DFT results

PET-OMat-S (machine-learned potential) predicts that hexagonal tungsten molybdenum nitride (WMoN<sub>2</sub>) (P6<sub>3</sub>/mmc, no. 194) (+0.75% biaxial strain parallel to (0001)) has a lowest Γ-point phonon frequency excluding acoustic modes (imaginary reported as negative) of 75.25 cm⁻¹.
EAM (force field) predicts that B2 CoAl (Pm-3m) (+2% uniaxial strain along [111], other dimensions held) has a lowest Γ-point phonon frequency excluding acoustic modes (imaginary reported as negative) of 332.4 cm⁻¹.
PET-OMat-S (machine-learned potential) predicts that ZrSi2C2Sn (P3m1) has a lowest Γ-point phonon frequency excluding acoustic modes (imaginary reported as negative) of 41.69 cm⁻¹.
PBE predicts that CuAu-ordered copper indium sulfide (P-4m2, no. 115) has a lowest Γ-point phonon frequency excluding acoustic modes (imaginary reported as negative) of 63.92 cm⁻¹.
PET-OMat-S (machine-learned potential) gives rhombohedral lanthanum bismuth scandium oxide (LaBi<sub>2</sub>ScO<sub>6</sub>) (R3, no. 146) a lowest Γ-point phonon frequency excluding acoustic modes (imaginary reported as negative) of 76.56 cm⁻¹.
PBE gives tetragonal intermetallic NbRuCo<sub>2</sub> (P4/mmm, no. 123) a lowest Γ-point phonon frequency excluding acoustic modes (imaginary reported as negative) of 155.1 cm⁻¹.
PET-OMAD-S+D3(BJ) (machine-learned potential) predicts that rhombohedral indium gallium selenide (InGaSe<sub>2</sub>) (R3m, no. 160) has a lowest Γ-point phonon frequency excluding acoustic modes (imaginary reported as negative) of 41.82 cm⁻¹.
PBEsol predicts that orthorhombic intermetallic InAl<sub>3</sub> (Cmmm, no. 65) has a lowest Γ-point phonon frequency excluding acoustic modes (imaginary reported as negative) of 40.51 cm⁻¹.
GFN1-xTB (tight binding) gives SiGe (R-3m) a lowest Γ-point phonon frequency excluding acoustic modes (imaginary reported as negative) of 69.32 cm⁻¹.
PBE gives BaCd2P2 (P-3m1) (+0.8% biaxial strain in the (0001) plane) a lowest Γ-point phonon frequency excluding acoustic modes (imaginary reported as negative) of 66.37 cm⁻¹.
MACE-MPA-0 (machine-learned potential) predicts that tetragonal barium calcium ruthenium oxide (BaCaRu<sub>2</sub>O<sub>6</sub>) (I-42m, no. 121) has a lowest Γ-point phonon frequency excluding acoustic modes (imaginary reported as negative) of -102.8 cm⁻¹.
LDA predicts that trigonal HfSSe (P3m1, no. 156) (uniaxial [11-20] strain of +2%) has a lowest Γ-point phonon frequency excluding acoustic modes (imaginary reported as negative) of 108.3 cm⁻¹.
r2SCAN gives cubic intermetallic Hf<sub>3</sub>Ag (Pm-3m, no. 221) a lowest Γ-point phonon frequency excluding acoustic modes (imaginary reported as negative) of 85.31 cm⁻¹.
PBE predicts that TiW (Cmmm) has a lowest Γ-point phonon frequency excluding acoustic modes (imaginary reported as negative) of 145.9 cm⁻¹.
PBEsol gives trigonal AlInPAs (P3m1, no. 156) (+1% biaxial strain parallel to (0001)) a lowest Γ-point phonon frequency excluding acoustic modes (imaginary reported as negative) of 59.09 cm⁻¹.
SevenNet-l3i5 (machine-learned potential) gives trigonal silver manganese nitride (Ag<sub>2</sub>MnN<sub>2</sub>) (P-3m1, no. 164) a lowest Γ-point phonon frequency excluding acoustic modes (imaginary reported as negative) of -70.85 cm⁻¹.
PET-OMat-S (machine-learned potential) predicts that cubic barium stannate (uniaxial [110] strain of +0.75%) has a lowest Γ-point phonon frequency excluding acoustic modes (imaginary reported as negative) of 113.5 cm⁻¹.
PET-OMat-S (machine-learned potential) predicts that monoclinic titanium cobalt nickel silicide (TiCoNi<sub>2</sub>Si<sub>4</sub>) (Pm, no. 6) has a lowest Γ-point phonon frequency excluding acoustic modes (imaginary reported as negative) of 85.05 cm⁻¹.
MACE-MPA-0 (machine-learned potential) predicts that cubic tantalum cobalt germanide (Ta<sub>4</sub>Co<sub>7</sub>Ge<sub>6</sub>) (Im-3m, no. 229) has a lowest Γ-point phonon frequency excluding acoustic modes (imaginary reported as negative) of -31.42 cm⁻¹.
r2SCAN gives rhombohedral cadmium zinc selenide (CdZnSe<sub>2</sub>) (R3m, no. 160) a lowest Γ-point phonon frequency excluding acoustic modes (imaginary reported as negative) of 42.38 cm⁻¹.
optB88-vdW predicts that rhombohedral In<sub>2</sub>SeS (R3m, no. 160) ((0001) biaxial strain, ε<sub>∥</sub> = +1.5%, ε<sub>⊥</sub> = 0) has a lowest Γ-point phonon frequency excluding acoustic modes (imaginary reported as negative) of 40.69 cm⁻¹.
PBEsol predicts that orthorhombic magnesium zinc oxide (MgZnO<sub>2</sub>) (Pmn2<sub>1</sub>, no. 31) (+1% biaxial strain parallel to (001)) has a lowest Γ-point phonon frequency excluding acoustic modes (imaginary reported as negative) of 73.51 cm⁻¹, a one-third of the trace of the high-frequency dielectric tensor of 3.696 and a polarization-averaged long-wavelength refractive index of 1.923.
PBEsol gives chalcopyrite copper gallium diselenide (I-42d, no. 122) (external pressure of 2 GPa) a lowest Γ-point phonon frequency excluding acoustic modes (imaginary reported as negative) of 60.58 cm⁻¹.
PBE predicts that B2 GaCo (Pm-3m, no. 221) (uniaxial [111] strain of +1.6%, laterally clamped) has a lowest Γ-point phonon frequency excluding acoustic modes (imaginary reported as negative) of 208.7 cm⁻¹.
LDA gives 1T-HfSe2 (P-3m1) a lowest Γ-point phonon frequency excluding acoustic modes (imaginary reported as negative) of 102.3 cm⁻¹.
PBEsol gives zinc-blende AlAs (F-43m) (+2.25% biaxial strain in the (001) plane) a lowest Γ-point phonon frequency excluding acoustic modes (imaginary reported as negative) of 341.2 cm⁻¹ and a one-third of the trace of the high-frequency dielectric tensor of 9.777. In experiments on unstrained AlAs (zincblende, F-43m), the electronic permittivity is 8.16.
PBEsol gives tetragonal BaFCl (P4/nmm, no. 129) ((100) biaxial strain, ε<sub>∥</sub> = -1.5%, ε<sub>⊥</sub> = 0) a lowest Γ-point phonon frequency excluding acoustic modes (imaginary reported as negative) of 82.60 cm⁻¹, a one-third of the trace of the high-frequency dielectric tensor of 3.123 and a polarization-averaged long-wavelength refractive index of 1.767. When unstrained BaFCl (tetragonal, P4/nmm) is measured, the refractive index is 1.64 (at 589 nm).
LDA gives an ultrathin sheet of tin cadmium oxide (SnCdO<sub>2</sub>) a lowest Γ-point phonon frequency excluding acoustic modes (imaginary reported as negative) of 124.5 cm⁻¹.
LDA predicts that hexagonal AlBN<sub>2</sub> (P-6m2, no. 187) has a lowest Γ-point phonon frequency excluding acoustic modes (imaginary reported as negative) of -71.27 cm⁻¹.
PBEsol predicts that tetragonal scandium oxychloride (ScOCl) (P4/nmm, no. 129) has a lowest Γ-point phonon frequency excluding acoustic modes (imaginary reported as negative) of 53.05 cm⁻¹, a one-third of the trace of the high-frequency dielectric tensor of 4.264, a polarization-averaged long-wavelength refractive index of 2.065 and a Δn (n<sub>e</sub> − n<sub>o</sub>) of -0.298.
PBE gives B2 ruthenium aluminide (Pm-3m, no. 221) (-1.5% biaxial strain parallel to (001)) a lowest Γ-point phonon frequency excluding acoustic modes (imaginary reported as negative) of 318.6 cm⁻¹.
optB88-vdW gives orthorhombic GeSiO<sub>4</sub> (Cmmm, no. 65) (uniaxial [010] strain of +2%) a lowest Γ-point phonon frequency excluding acoustic modes (imaginary reported as negative) of 185.7 cm⁻¹.